Relaxed structures from a DFT study of Si3H8 adsorbed on Si-terminated CoSi2(111) precovered with 4.0 (Cp) per nm²

They can include metastable forms and reference structures, such as a clean host or a free molecule. Learned potentials proposed many of the starting structures, and made any amorphous part.

A slab (C30Co48H38Si99), relaxed in rev-vdW-DF2 with the first 72 atoms held:
215
Lattice="13.1029 0 0 -6.5515 11.3475 0 0 0 32.5" pbc="T T F"
Si 4.368 0 6
Si 10.919 0 6
Si 1.092 1.891 6
Si 7.643 1.891 6
Si -2.184 3.783 6
Si 4.368 3.783 6
Si 1.092 5.674 6
Si 7.643 5.674 6
Si -2.184 7.565 6
Si 4.368 7.565 6
Si -5.46 9.456 6
Si 1.092 9.456 6
Co 2.184 0 6.772
Co 8.735 0 6.772
Co -1.092 1.891 6.772
Co 5.46 1.891 6.772
Co 2.184 3.783 6.772
Co 8.735 3.783 6.772
Co -1.092 5.674 6.772
Co 5.459 5.674 6.772
Co -4.368 7.565 6.772
Co 2.184 7.565 6.772
Co -1.092 9.456 6.772
Co 5.459 9.456 6.772
Si 0 0 7.544
Si 6.551 0 7.544
Si 3.276 1.891 7.544
Si 9.827 1.891 7.544
Si 0 3.783 7.544
Si 6.551 3.783 7.544
Si -3.276 5.674 7.544
Si 3.276 5.674 7.544
Si 0 7.565 7.544
Si 6.551 7.565 7.544
Si -3.276 9.456 7.544
Si 3.276 9.456 7.544
Si 2.184 0 9.088
Si 8.735 0 9.088
Si -1.092 1.891 9.088
Si 5.46 1.891 9.088
Si 2.184 3.783 9.088
Si 8.735 3.783 9.088
Si -1.092 5.674 9.088
Si 5.459 5.674 9.088
Si -4.368 7.565 9.088
Si 2.184 7.565 9.088
Si -1.092 9.456 9.088
Si 5.459 9.456 9.088
Co 0 0 9.861
Co 6.551 0 9.861
Co 3.276 1.891 9.861
Co 9.827 1.891 9.861
Co 0 3.783 9.861
Co 6.551 3.783 9.861
Co -3.276 5.674 9.861
Co 3.276 5.674 9.861
Co 0 7.565 9.861
Co 6.551 7.565 9.861
Co -3.276 9.456 9.861
Co 3.276 9.456 9.861
Si 4.368 0 10.633
Si 10.919 0 10.633
Si 1.092 1.891 10.633
Si 7.643 1.891 10.633
Si -2.184 3.783 10.633
Si 4.368 3.783 10.633
Si 1.092 5.674 10.633
Si 7.643 5.674 10.633
Si -2.184 7.565 10.633
Si 4.368 7.565 10.633
Si -5.46 9.456 10.633
Si 1.092 9.456 10.633
Si 6.551 0.006 12.178
Si 3.27 1.871 12.181
Si 9.848 1.895 12.169
Si 0.001 3.767 12.168
Si 6.548 3.81 12.168
Si -3.259 5.681 12.18
Si 3.279 5.676 12.18
Si 6.554 7.549 12.172
Si -0.006 7.585 12.168
Si -3.259 9.447 12.184
Si 3.273 9.467 12.179
Si 6.548 11.345 12.175
Co 7.653 1.921 12.895
Co -2.162 3.768 12.943
Co 4.369 3.78 12.941
Co 1.074 5.683 12.896
Co 4.367 7.566 12.944
Co -5.458 9.453 12.917
Co 10.931 0.021 12.996
Co 1.071 1.883 12.991
Co 7.655 5.674 12.976
Co -2.158 7.581 13
Co 1.063 9.466 12.986
Co -2.166 11.325 12.98
Si 8.729 0.021 13.628
Si 2.183 3.788 13.631
Si 5.461 1.899 13.656
Si 8.742 3.797 13.7
Si -1.088 5.68 13.708
Si 5.463 5.672 13.72
Si -4.36 7.563 13.663
Si 2.183 7.575 13.659
Si 5.466 9.445 13.664
Si -4.367 11.328 13.667
Si -1.079 1.878 13.807
Si -1.088 9.458 13.828
Si 7.616 1.909 15.153
Si -2.179 3.782 15.182
Si 1.109 5.693 15.155
Si 7.627 9.438 15.238
Si 1.111 1.805 15.329
Si 4.381 3.765 15.283
Si 7.602 5.623 15.326
Si -2.094 7.545 15.335
Si 4.377 7.542 15.292
Si 1.085 9.431 15.332
Si -2.173 11.337 15.314
Si 4.459 11.292 15.334
Co 8.761 0.011 15.879
Co 5.471 1.891 15.939
Co 2.174 3.767 15.894
Co -4.331 7.539 15.926
Co 2.182 7.545 15.932
Co 5.486 9.391 15.929
Co -4.348 11.3 15.935
Co 8.764 3.723 16.029
Co -1.045 5.611 16.049
Co 5.398 5.651 16.072
Co -1.074 1.87 16.271
Co -1.067 9.475 16.299
Si 9.788 1.849 16.451
Si 0.07 3.792 16.468
Si 6.644 0.11 16.576
Si 3.197 5.658 16.576
Si -3.333 9.418 16.601
Si 6.578 3.74 16.744
Si 9.806 5.702 16.69
Si 6.62 7.55 16.743
Si 3.295 1.918 16.801
Si 0.082 7.474 16.793
Si 3.287 9.466 16.774
Si -6.486 11.232 16.9
C 9.772 3.231 18.009
C -1.17 4.508 18.004
C 10.969 2.234 18.068
C -0.868 2.979 18.068
C 10.395 4.641 18.194
C 5.331 5.643 18.154
C -0.592 9.361 18.284
C -2.062 9.446 18.373
H 1.756 9.298 18.46
C 6.146 4.409 18.551
C 6.163 6.862 18.556
H 7.842 8.992 18.63
H 10.873 1.381 18.746
H 9.001 2.978 18.745
H -0.572 5.05 18.745
H 4.342 5.628 18.657
C -0.202 7.961 18.712
C 2.801 9.531 18.707
H -0.003 10.191 18.696
H -2.504 10.401 18.672
H 2.29 1.163 18.828
C 3.109 1.909 18.773
H -0.092 2.647 18.767
H 5.497 10.292 18.843
C 6.481 10.793 18.877
H 5.572 3.599 19.019
H 5.607 7.68 19.037
H 8.997 0.381 19.143
H 1.858 3.796 19.077
C -2.492 8.223 19.071
H 10.15 5.031 19.198
C -5.504 9.876 19.215
C -1.432 7.404 19.282
H 0.724 7.825 19.282
H -3.52 8.008 19.345
H 4.864 0.579 19.43
C 2.68 3.176 19.429
C 7.253 4.949 19.366
C 7.269 6.303 19.359
H 3.431 7.45 19.372
C 2.878 10.79 19.485
C 4.26 1.464 19.61
C 3.384 8.512 19.61
H -1.489 6.443 19.785
H 7.955 4.325 19.92
H 7.984 6.919 19.905
C -0.005 0.47 19.954
H 12.363 1.251 20.122
C -4.845 10.342 20.316
C 3.467 3.415 20.514
C 4.446 2.348 20.63
H 0.935 5.822 20.596
C 3.471 10.534 20.687
C 1.041 0.193 20.784
C 3.796 9.121 20.761
H -3.964 9.9 20.782
H 0.218 9.714 20.963
H 3.396 4.27 21.188
H 5.214 2.281 21.401
H 3.665 11.258 21.479
H 4.285 8.635 21.605
H 1.335 0.772 21.659
Si 0.864 5.856 22.091
H -2.14 6.845 22.309
Si -0.439 9.565 22.292
H -1.728 10.324 22.282
H 0.596 4.464 22.568
H 2.199 6.288 22.604
Si -0.821 7.311 22.843
H 0.46 10.167 23.323
H -0.884 7.191 24.335

A slab (C30Co48H38Si99), relaxed in rev-vdW-DF2 with the first 72 atoms held:
215
Lattice="13.1029 0 0 -6.5515 11.3475 0 0 0 32.5" pbc="T T F"
Si 4.368 0 6
Si 10.919 0 6
Si 1.092 1.891 6
Si 7.643 1.891 6
Si -2.184 3.783 6
Si 4.368 3.783 6
Si 1.092 5.674 6
Si 7.643 5.674 6
Si -2.184 7.565 6
Si 4.368 7.565 6
Si -5.46 9.456 6
Si 1.092 9.456 6
Co 2.184 0 6.772
Co 8.735 0 6.772
Co -1.092 1.891 6.772
Co 5.46 1.891 6.772
Co 2.184 3.783 6.772
Co 8.735 3.783 6.772
Co -1.092 5.674 6.772
Co 5.459 5.674 6.772
Co -4.368 7.565 6.772
Co 2.184 7.565 6.772
Co -1.092 9.456 6.772
Co 5.459 9.456 6.772
Si 0 0 7.544
Si 6.551 0 7.544
Si 3.276 1.891 7.544
Si 9.827 1.891 7.544
Si 0 3.783 7.544
Si 6.551 3.783 7.544
Si -3.276 5.674 7.544
Si 3.276 5.674 7.544
Si 0 7.565 7.544
Si 6.551 7.565 7.544
Si -3.276 9.456 7.544
Si 3.276 9.456 7.544
Si 2.184 0 9.088
Si 8.735 0 9.088
Si -1.092 1.891 9.088
Si 5.46 1.891 9.088
Si 2.184 3.783 9.088
Si 8.735 3.783 9.088
Si -1.092 5.674 9.088
Si 5.459 5.674 9.088
Si -4.368 7.565 9.088
Si 2.184 7.565 9.088
Si -1.092 9.456 9.088
Si 5.459 9.456 9.088
Co 0 0 9.861
Co 6.551 0 9.861
Co 3.276 1.891 9.861
Co 9.827 1.891 9.861
Co 0 3.783 9.861
Co 6.551 3.783 9.861
Co -3.276 5.674 9.861
Co 3.276 5.674 9.861
Co 0 7.565 9.861
Co 6.551 7.565 9.861
Co -3.276 9.456 9.861
Co 3.276 9.456 9.861
Si 4.368 0 10.633
Si 10.919 0 10.633
Si 1.092 1.891 10.633
Si 7.643 1.891 10.633
Si -2.184 3.783 10.633
Si 4.368 3.783 10.633
Si 1.092 5.674 10.633
Si 7.643 5.674 10.633
Si -2.184 7.565 10.633
Si 4.368 7.565 10.633
Si -5.46 9.456 10.633
Si 1.092 9.456 10.633
Si -0.002 0.008 12.173
Si 6.551 0.005 12.178
Si 3.28 1.89 12.184
Si 9.844 1.894 12.166
Si -0.004 3.773 12.164
Si 6.545 3.808 12.171
Si -3.275 5.681 12.183
Si 3.276 5.677 12.178
Si -0.016 7.588 12.166
Si 6.553 7.552 12.185
Si -3.257 9.454 12.181
Si 3.276 9.456 12.182
Co 7.647 1.92 12.892
Co -2.168 3.767 12.937
Co 1.07 5.689 12.889
Co -5.459 9.46 12.898
Co 10.929 0.018 12.982
Co 1.077 1.895 12.98
Co 4.381 3.809 12.978
Co 7.629 5.673 12.995
Co 4.376 7.543 12.961
Co -2.171 7.582 12.998
Co 1.063 9.462 12.983
Co -2.165 11.334 12.97
Si 8.729 0.017 13.627
Si 2.179 3.799 13.622
Si 5.46 1.902 13.661
Si 8.74 3.793 13.694
Si -1.096 5.682 13.693
Si -4.367 7.569 13.67
Si 2.179 7.575 13.652
Si 5.466 9.448 13.669
Si -4.364 11.337 13.659
Si -1.077 1.878 13.793
Si 5.465 5.675 13.816
Si -1.094 9.461 13.819
Si 7.624 1.894 15.145
Si 1.104 5.703 15.142
Si -2.174 3.779 15.171
Si 7.628 9.46 15.195
Si 1.119 1.804 15.315
Si 4.407 3.785 15.319
Si 7.628 5.6 15.333
Si 4.382 7.542 15.289
Si -2.11 7.553 15.332
Si 1.073 9.441 15.327
Si -2.178 11.339 15.307
Si 4.459 11.297 15.316
Co 8.763 0.006 15.881
Co 5.474 1.887 15.94
Co 2.186 3.774 15.878
Co 8.748 7.535 15.941
Co 2.188 7.566 15.926
Co 5.485 9.406 15.945
Co -4.352 11.295 15.927
Co 8.778 3.714 16.025
Co -1.045 5.616 16.025
Co -1.063 1.869 16.255
Co 5.453 5.658 16.28
Co -1.08 9.481 16.297
Si 0.078 3.796 16.441
Si 9.799 1.838 16.453
Si 6.645 0.104 16.586
Si 3.15 5.671 16.55
Si 6.603 7.598 16.619
Si -3.351 9.421 16.616
Si -3.284 5.703 16.686
Si 3.287 1.914 16.787
Si 6.605 3.673 16.765
Si 0.076 7.484 16.771
Si 3.295 9.476 16.788
Si -6.482 11.23 16.906
C -0.84 2.968 18.047
C 9.803 3.227 18
C -1.135 4.499 17.985
C 10.996 2.227 18.058
C -2.671 4.636 18.178
C 5.304 5.012 18.266
C -0.634 9.368 18.29
C -2.108 9.418 18.382
H 4.276 4.731 18.518
C 5.808 6.364 18.456
H 1.714 9.373 18.456
H 7.798 8.993 18.62
H 10.906 1.379 18.743
H -0.058 2.632 18.736
H 9.035 2.978 18.741
C 6.39 4.065 18.701
H -0.533 5.039 18.725
H 5.129 7.194 18.668
C -0.217 7.97 18.691
C 2.77 9.516 18.719
H -0.069 10.201 18.732
H -2.566 10.357 18.709
H 2.23 1.144 18.769
C 3.047 1.895 18.757
H 5.488 10.345 18.856
C 6.483 10.82 18.891
H 1.777 3.767 19.082
C -2.509 8.176 19.067
H 9.125 0.367 19.235
H 6.093 3.14 19.204
H -2.897 5.024 19.187
C 7.075 6.237 19.178
H 0.717 7.848 19.248
C -5.531 9.868 19.227
C 7.394 4.923 19.329
C -1.43 7.38 19.266
H 3.25 7.376 19.306
H -3.532 7.935 19.346
H 4.791 0.558 19.419
C 2.588 3.136 19.44
C 2.951 10.738 19.534
C 4.173 1.431 19.614
H 7.642 7.084 19.558
C 3.303 8.431 19.571
H -1.464 6.414 19.762
H 8.269 4.554 19.861
C 0.022 0.486 19.976
H -0.69 1.289 20.145
C -4.869 10.302 20.339
H 1.307 6.005 20.414
C 3.342 3.346 20.556
C 4.323 2.282 20.666
C 3.805 8.973 20.721
C 3.57 10.405 20.705
C 1.049 0.167 20.814
H -4.005 9.829 20.806
H 3.244 4.178 21.253
H -1.823 4.539 21.299
H 0.446 9.283 21.361
H 5.067 2.196 21.458
H 4.293 8.428 21.53
H 3.847 11.09 21.506
H 1.351 0.727 21.698
Si 0.888 6.117 21.849
H -0.066 3.054 22.049
Si -0.671 4.405 22.251
H -1.463 8.21 22.426
Si 0.028 8.253 22.358
H 2.107 5.868 22.683
H -1.217 4.49 23.639
H 0.543 8.648 23.704

A slab (C30Co48H38Si99), relaxed in rev-vdW-DF2 with the first 72 atoms held:
215
Lattice="13.1029 0 0 -6.5515 11.3475 0 0 0 32.5" pbc="T T F"
Si 4.368 0 6
Si 10.919 0 6
Si 1.092 1.891 6
Si 7.643 1.891 6
Si -2.184 3.783 6
Si 4.368 3.783 6
Si 1.092 5.674 6
Si 7.643 5.674 6
Si -2.184 7.565 6
Si 4.368 7.565 6
Si -5.46 9.456 6
Si 1.092 9.456 6
Co 2.184 0 6.772
Co 8.735 0 6.772
Co -1.092 1.891 6.772
Co 5.46 1.891 6.772
Co 2.184 3.783 6.772
Co 8.735 3.783 6.772
Co -1.092 5.674 6.772
Co 5.459 5.674 6.772
Co -4.368 7.565 6.772
Co 2.184 7.565 6.772
Co -1.092 9.456 6.772
Co 5.459 9.456 6.772
Si 0 0 7.544
Si 6.551 0 7.544
Si 3.276 1.891 7.544
Si 9.827 1.891 7.544
Si 0 3.783 7.544
Si 6.551 3.783 7.544
Si -3.276 5.674 7.544
Si 3.276 5.674 7.544
Si 0 7.565 7.544
Si 6.551 7.565 7.544
Si -3.276 9.456 7.544
Si 3.276 9.456 7.544
Si 2.184 0 9.088
Si 8.735 0 9.088
Si -1.092 1.891 9.088
Si 5.46 1.891 9.088
Si 2.184 3.783 9.088
Si 8.735 3.783 9.088
Si -1.092 5.674 9.088
Si 5.459 5.674 9.088
Si -4.368 7.565 9.088
Si 2.184 7.565 9.088
Si -1.092 9.456 9.088
Si 5.459 9.456 9.088
Co 0 0 9.861
Co 6.551 0 9.861
Co 3.276 1.891 9.861
Co 9.827 1.891 9.861
Co 0 3.783 9.861
Co 6.551 3.783 9.861
Co -3.276 5.674 9.861
Co 3.276 5.674 9.861
Co 0 7.565 9.861
Co 6.551 7.565 9.861
Co -3.276 9.456 9.861
Co 3.276 9.456 9.861
Si 4.368 0 10.633
Si 10.919 0 10.633
Si 1.092 1.891 10.633
Si 7.643 1.891 10.633
Si -2.184 3.783 10.633
Si 4.368 3.783 10.633
Si 1.092 5.674 10.633
Si 7.643 5.674 10.633
Si -2.184 7.565 10.633
Si 4.368 7.565 10.633
Si -5.46 9.456 10.633
Si 1.092 9.456 10.633
Si 6.551 0.006 12.178
Si 3.27 1.872 12.181
Si 9.849 1.897 12.169
Si 0.002 3.768 12.169
Si 6.549 3.81 12.168
Si -3.258 5.681 12.18
Si 3.28 5.677 12.18
Si 6.554 7.549 12.172
Si -0.005 7.585 12.168
Si -3.258 9.447 12.183
Si 3.273 9.468 12.179
Si 6.548 11.345 12.175
Co 7.655 1.921 12.894
Co -2.161 3.769 12.944
Co 4.37 3.78 12.94
Co 1.076 5.684 12.897
Co 4.368 7.566 12.944
Co -5.458 9.453 12.917
Co 10.932 0.022 12.996
Co 1.072 1.883 12.991
Co 7.656 5.674 12.976
Co -2.158 7.581 12.999
Co 1.064 9.466 12.986
Co -2.165 11.325 12.979
Si 8.73 0.021 13.628
Si 2.184 3.788 13.634
Si 5.462 1.899 13.654
Si 8.744 3.798 13.7
Si -1.086 5.681 13.71
Si 5.463 5.673 13.719
Si -4.36 7.564 13.661
Si 2.184 7.576 13.662
Si 5.467 9.446 13.664
Si -4.366 11.329 13.665
Si -1.078 1.879 13.807
Si -1.087 9.458 13.827
Si 7.618 1.91 15.152
Si -2.177 3.784 15.182
Si 1.112 5.694 15.156
Si 7.627 9.439 15.239
Si 1.112 1.807 15.329
Si 4.383 3.767 15.281
Si 7.602 5.624 15.326
Si -2.091 7.545 15.334
Si 4.377 7.544 15.291
Si 1.086 9.431 15.332
Si -2.171 11.337 15.313
Si 4.46 11.294 15.335
Co 8.762 0.012 15.879
Co 5.473 1.893 15.935
Co 2.177 3.768 15.898
Co -4.33 7.54 15.923
Co 2.183 7.546 15.936
Co 5.486 9.392 15.929
Co -4.347 11.301 15.933
Co 8.766 3.725 16.029
Co -1.042 5.613 16.052
Co 5.398 5.654 16.071
Co -1.072 1.873 16.271
Co -1.066 9.473 16.297
Si 9.79 1.851 16.451
Si 0.074 3.794 16.471
Si 6.644 0.111 16.573
Si 3.198 5.659 16.581
Si -3.331 9.419 16.597
Si 6.579 3.741 16.741
Si 9.808 5.704 16.69
Si 6.622 7.551 16.741
Si 3.298 1.919 16.799
Si 0.086 7.476 16.801
Si 3.287 9.469 16.776
Si -6.484 11.236 16.897
C 9.774 3.231 18.009
C -1.17 4.512 18.005
C 10.972 2.236 18.068
C -0.866 2.982 18.068
C 10.395 4.642 18.194
C 5.332 5.648 18.152
C -0.596 9.357 18.284
C -2.067 9.439 18.367
C 6.145 4.41 18.547
H 1.76 9.294 18.472
C 6.169 6.864 18.554
H 7.841 8.993 18.624
H 10.876 1.382 18.746
H 9.004 2.978 18.746
H -0.574 5.053 18.748
H 4.345 5.635 18.659
C -0.205 7.963 18.725
C 2.803 9.539 18.712
H -0.009 10.191 18.689
H -2.511 10.392 18.672
H 2.318 1.139 18.829
C 3.132 1.89 18.772
H -0.09 2.65 18.768
H 5.501 10.299 18.84
C 6.486 10.799 18.873
H 5.568 3.603 19.014
H 5.617 7.684 19.036
H 8.982 0.388 19.137
H 1.871 3.765 19.111
C -2.497 8.214 19.064
H 10.15 5.032 19.198
C -5.502 9.877 19.211
C -1.436 7.403 19.291
H 0.723 7.832 19.294
H -3.526 7.998 19.332
H 4.908 0.569 19.39
C 2.701 3.146 19.448
C 7.252 4.947 19.363
C 7.273 6.3 19.357
H 3.465 7.47 19.38
C 2.878 10.804 19.48
C 4.295 1.444 19.592
C 3.411 8.532 19.612
H -1.491 6.447 19.805
H 7.953 4.32 19.917
H 7.99 6.913 19.904
C 0.003 0.474 19.952
H 12.373 1.257 20.119
C -4.843 10.339 20.313
C 3.495 3.376 20.53
C 4.484 2.315 20.621
H 1.219 5.904 20.644
C 3.84 9.155 20.75
C 3.496 10.563 20.673
C 1.046 0.191 20.782
H -3.964 9.892 20.779
H 0.175 10.019 20.922
H 3.419 4.218 21.217
H 5.262 2.246 21.382
H 3.698 11.295 21.455
H 4.355 8.682 21.587
H 1.342 0.768 21.658
H -0.811 5.38 21.854
Si 0.616 5.804 22.01
H -1.82 9.381 22.166
Si -0.358 9.669 22.269
H 1.333 4.729 22.759
Si 0.766 7.827 23.193
H -0.171 10.85 23.168
H 2.213 8.159 23.379
H 0.187 7.571 24.552

A slab (C30Co48H38Si99), relaxed in rev-vdW-DF2 with the first 72 atoms held:
215
Lattice="13.1029 0 0 -6.5515 11.3475 0 0 0 32.5" pbc="T T F"
Si 4.368 0 6
Si 10.919 0 6
Si 1.092 1.891 6
Si 7.643 1.891 6
Si -2.184 3.783 6
Si 4.368 3.783 6
Si 1.092 5.674 6
Si 7.643 5.674 6
Si -2.184 7.565 6
Si 4.368 7.565 6
Si -5.46 9.456 6
Si 1.092 9.456 6
Co 2.184 0 6.772
Co 8.735 0 6.772
Co -1.092 1.891 6.772
Co 5.46 1.891 6.772
Co 2.184 3.783 6.772
Co 8.735 3.783 6.772
Co -1.092 5.674 6.772
Co 5.459 5.674 6.772
Co -4.368 7.565 6.772
Co 2.184 7.565 6.772
Co -1.092 9.456 6.772
Co 5.459 9.456 6.772
Si 0 0 7.544
Si 6.551 0 7.544
Si 3.276 1.891 7.544
Si 9.827 1.891 7.544
Si 0 3.783 7.544
Si 6.551 3.783 7.544
Si -3.276 5.674 7.544
Si 3.276 5.674 7.544
Si 0 7.565 7.544
Si 6.551 7.565 7.544
Si -3.276 9.456 7.544
Si 3.276 9.456 7.544
Si 2.184 0 9.088
Si 8.735 0 9.088
Si -1.092 1.891 9.088
Si 5.46 1.891 9.088
Si 2.184 3.783 9.088
Si 8.735 3.783 9.088
Si -1.092 5.674 9.088
Si 5.459 5.674 9.088
Si -4.368 7.565 9.088
Si 2.184 7.565 9.088
Si -1.092 9.456 9.088
Si 5.459 9.456 9.088
Co 0 0 9.861
Co 6.551 0 9.861
Co 3.276 1.891 9.861
Co 9.827 1.891 9.861
Co 0 3.783 9.861
Co 6.551 3.783 9.861
Co -3.276 5.674 9.861
Co 3.276 5.674 9.861
Co 0 7.565 9.861
Co 6.551 7.565 9.861
Co -3.276 9.456 9.861
Co 3.276 9.456 9.861
Si 4.368 0 10.633
Si 10.919 0 10.633
Si 1.092 1.891 10.633
Si 7.643 1.891 10.633
Si -2.184 3.783 10.633
Si 4.368 3.783 10.633
Si 1.092 5.674 10.633
Si 7.643 5.674 10.633
Si -2.184 7.565 10.633
Si 4.368 7.565 10.633
Si -5.46 9.456 10.633
Si 1.092 9.456 10.633
Si 6.552 0.007 12.178
Si 3.271 1.872 12.181
Si 9.849 1.897 12.169
Si 0.002 3.768 12.168
Si 6.549 3.81 12.168
Si -3.258 5.681 12.18
Si 3.28 5.677 12.18
Si 6.554 7.549 12.172
Si -0.005 7.585 12.168
Si -3.258 9.448 12.183
Si 3.273 9.468 12.179
Si 6.549 11.345 12.175
Co 7.655 1.921 12.895
Co -2.161 3.769 12.944
Co 4.37 3.78 12.941
Co 1.076 5.684 12.897
Co 4.368 7.566 12.944
Co -5.457 9.453 12.917
Co 10.932 0.022 12.996
Co 1.072 1.884 12.99
Co 7.656 5.674 12.976
Co -2.157 7.581 12.999
Co 1.064 9.466 12.986
Co -2.165 11.326 12.979
Si 8.73 0.022 13.628
Si 2.184 3.789 13.633
Si 5.463 1.899 13.654
Si 8.744 3.798 13.7
Si -1.086 5.681 13.71
Si 5.463 5.673 13.719
Si -4.36 7.564 13.661
Si 2.184 7.577 13.662
Si 5.467 9.446 13.664
Si -4.366 11.329 13.665
Si -1.078 1.879 13.807
Si -1.087 9.458 13.827
Si 7.619 1.91 15.152
Si -2.176 3.785 15.182
Si 1.112 5.694 15.156
Si 7.628 9.44 15.239
Si 1.113 1.807 15.329
Si 4.383 3.767 15.282
Si 7.603 5.624 15.326
Si -2.091 7.545 15.334
Si 4.378 7.544 15.291
Si 1.087 9.432 15.332
Si -2.17 11.337 15.313
Si 4.461 11.294 15.335
Co 8.763 0.013 15.879
Co 5.473 1.893 15.936
Co 2.177 3.768 15.896
Co -4.329 7.54 15.923
Co 2.184 7.547 15.936
Co 5.487 9.393 15.929
Co -4.346 11.301 15.932
Co 8.767 3.725 16.029
Co -1.041 5.614 16.053
Co 5.399 5.653 16.071
Co -1.072 1.873 16.271
Co -1.065 9.473 16.296
Si 9.791 1.852 16.452
Si 0.074 3.794 16.47
Si 6.645 0.111 16.574
Si 3.199 5.659 16.579
Si -3.33 9.419 16.597
Si 6.58 3.741 16.742
Si 9.808 5.704 16.69
Si 6.623 7.551 16.741
Si 3.298 1.92 16.799
Si 0.087 7.476 16.801
Si 3.288 9.47 16.775
Si -6.483 11.236 16.897
C 9.775 3.232 18.01
C -1.169 4.512 18.005
C 10.973 2.236 18.069
C -0.865 2.983 18.068
C 10.396 4.642 18.194
C 5.335 5.646 18.153
C -0.596 9.358 18.283
C -2.066 9.44 18.367
C 6.149 4.41 18.548
H 1.759 9.3 18.471
C 6.171 6.863 18.554
H 7.843 8.993 18.623
H 10.878 1.383 18.747
H 9.005 2.978 18.747
H -0.573 5.054 18.748
H 4.347 5.633 18.659
C -0.203 7.965 18.724
C 2.804 9.539 18.711
H -0.009 10.193 18.688
H -2.51 10.393 18.671
H 2.31 1.148 18.828
C 3.126 1.898 18.771
H -0.089 2.651 18.767
H 5.504 10.299 18.84
C 6.488 10.799 18.873
H 5.572 3.602 19.017
H 5.618 7.682 19.036
H 8.992 0.388 19.145
H 1.871 3.777 19.103
C -2.495 8.216 19.065
H 10.151 5.033 19.198
C -5.5 9.877 19.21
C -1.434 7.405 19.292
H 0.724 7.835 19.294
H -3.525 7.999 19.332
H 4.896 0.572 19.398
C 2.697 3.157 19.444
C 7.256 4.947 19.364
C 7.276 6.301 19.357
H 3.46 7.465 19.371
C 2.885 10.801 19.484
C 4.285 1.449 19.595
C 3.409 8.527 19.607
H -1.488 6.449 19.806
H 7.958 4.322 19.918
H 7.992 6.915 19.904
C 0.006 0.474 19.951
H -0.727 1.257 20.12
C -4.84 10.339 20.312
C 3.49 3.387 20.526
C 4.475 2.323 20.623
H 1.234 5.935 20.666
C 3.842 9.144 20.747
C 3.503 10.553 20.675
C 1.049 0.191 20.781
H -3.961 9.892 20.777
H 0.194 10.044 20.91
H 3.414 4.231 21.212
H 5.25 2.253 21.386
H 3.71 11.282 21.46
H 4.356 8.666 21.581
H 1.346 0.767 21.658
H -0.796 5.411 21.878
Si 0.63 5.842 22.032
H -1.81 9.418 22.145
Si -0.349 9.707 22.257
H 1.351 4.775 22.789
H -0.169 10.896 23.146
Si 0.768 7.872 23.204
H 2.213 8.208 23.4
H 0.178 7.625 24.559
